Simulation summary

one HF molecule on free-standing graphene with a six-atom pore (one ring), in its physisorption well by RPBE-D3(0) on r²SCAN+rVV10 geometries (remark: the molecule can also react with the sheet) → largest antiparallel local magnetic moment (magnitude, within the PAW sphere) 0.53 μ_B, largest absolute atomic moment inside the PAW augmentation sphere 0.53 μ_B